Computed values

With DD-RSH-CAM, we obtain for the Zn vacancy (VZn) in AlZn2O2N (Cmc2_1) (remark: further charges may be stable) a (−/2−) level relative to the valence band maximum of 3.68 eV and a (−/2−) level's depth below the conduction band minimum of 0.73 eV.

With DFT-HSE06, we obtain for the N vacancy (VN) in GaMg2PN4 (Pmn2_1) (Wyckoff site 4b, x = 0.22, y = 0.81, z = 0.09) (remark: further charges may be stable) a (0/−) level relative to the valence band maximum of 2.87 eV and a (0/−) level's depth below the conduction band minimum of 1.18 eV.

With DD-RSH-CAM, we obtain for Li on the Sr site (LiSr) in SrZrP2O8 (P-1) (remark: further charges may be stable) a (0/−) level relative to the valence band maximum of 2.44 eV and a (0/−) level's depth below the conduction band minimum of 5.98 eV.

With r²SCAN+rVV10 with HSE06 band edges, we obtain for Si on the Al site (SiAl) in ordered AlSb0.5As0.5 (P-4m2) a (+/0) level relative to the valence band maximum of 1.31 eV and a (+/0) level's depth below the conduction band minimum of 0.02 eV.

Calculations on Li on the Cd site (LiCd) in ordered Mg0.5Cd0.5Te0.5Se0.5 (R3m) with r²SCAN+rVV10 with HSE06 band edges yield a (0/−) level relative to the valence band maximum of 0.11 eV and a (0/−) level's depth below the conduction band minimum of 1.72 eV.

With r²SCAN+rVV10 with HSE06 band edges, we obtain for Cr on Sb's site in Ag3SbSe4 (Pmn21) a (+/0) level relative to the valence band maximum of 0.06 eV, a (+/0) level's depth below the conduction band minimum of 0.81 eV, a (0/−) level relative to the valence band maximum of 0.58 eV and a (0/−) level's depth below the conduction band minimum of 0.29 eV.

Calculations on Hf on the Sc site (HfSc) in strontium scandium fluoride SrSc2F8 (C2/m) with r²SCAN with HSE06 band edges (remark: further charges may be stable; Its formation energy is below zero at every Fermi level, so either the crystal takes up this defect in bulk, or a competing phase that would limit it isn't listed) yield a (+/0) level relative to the valence band maximum of 6.49 eV and a (+/0) level's depth below the conduction band minimum of 1.62 eV.

Calculations on interstitial Sn in SnO (Pmn21) with r²SCAN+rVV10 with HSE06 band edges (remark: further charges may be stable) yield a (2+/+) level relative to the valence band maximum of 1.07 eV and a (2+/+) level's depth below the conduction band minimum of 1.01 eV.

Calculations on Se vacancy in Ga2TeSe4 (I4/m) with DD-RSH-CAM yield a (2+/0) level relative to the valence band maximum of 0.58 eV, a (2+/0) level's depth below the conduction band minimum of 1.72 eV, a (0/−) level relative to the valence band maximum of 0.86 eV and a (0/−) level's depth below the conduction band minimum of 1.44 eV.

Calculations on interstitial Hg in HgCdO2 (R-3m) with DFT-HSE06 (remark: further charges may be stable) yield a (2+/0) level relative to the valence band maximum of 1.36 eV and a (2+/0) level's depth below the conduction band minimum of 0.55 eV.

With DFT-HSE06, we obtain for Zr on the In site (ZrIn) in bixbyite indium oxide (24d site (0.28, 0, 0.25)) a (+/0) level relative to the valence band maximum of 2.57 eV and a (+/0) level's depth below the conduction band minimum of 0.03 eV.

Calculations on Li on the Cd site (LiCd) in Cd2OSe (I-42d) with r²SCAN with HSE06 band edges yield a (+/−) level relative to the valence band maximum of 0.66 eV and a (+/−) level's depth below the conduction band minimum of 0.17 eV.

With DFT-HSE06, we obtain for the Se vacancy (VSe) in ordered ZnSe0.75S0.25 (P-43m) (remark: further charges may be stable) a (2+/0) level relative to the valence band maximum of 1.47 eV, a (2+/0) level's depth below the conduction band minimum of 1.12 eV, a (0/2−) level relative to the valence band maximum of 2.44 eV and a (0/2−) level's depth below the conduction band minimum of 0.15 eV.

Calculations on Si on the B site (SiB) in hexagonal boron nitride with r²SCAN+rVV10 with HSE06 band edges (remark: The perfect crystal gains by a distortion that a defect or a carrier set off in another calculation, so it is probably unstable at 0 K, and these numbers are for the undistorted form) yield a (+/0) level relative to the valence band maximum of 2.47 eV, a (+/0) level's depth below the conduction band minimum of 2.40 eV, a (0/−) level relative to the valence band maximum of 3.18 eV and a (0/−) level's depth below the conduction band minimum of 1.69 eV. Experiment gives BN (h-BN, P63/mmc) a defect level below the conduction band of 1.2 eV (film, for Si, donor, approximate, measured above 700 K, temperature-dependent resistivity).

With DFT-HSE06, we obtain for Cl on the S site (ClS) in neodymium erbium sulfide NdEr3S6 (P2_1/m) (Wyck. 2e, frac. coords [0.48, 0.25, 0.11]) (remark: further charges may be stable; 4f levels left out) a (+/0) level relative to the valence band maximum of 1.76 eV and a (+/0) level's depth below the conduction band minimum of 0.04 eV.

Calculations on the Si vacancy (VSi) in titanite-type AlCaSiO4F with r²SCAN with HSE06 band edges (remark: further charges may be stable) yield a (0/2−) level relative to the valence band maximum of 2.85 eV, a (0/2−) level's depth below the conduction band minimum of 4.42 eV, a (2−/3−) level relative to the valence band maximum of 3.57 eV, a (2−/3−) level's depth below the conduction band minimum of 3.70 eV, a (3−/4−) level relative to the valence band maximum of 4.29 eV and a (3−/4−) level's depth below the conduction band minimum of 2.98 eV.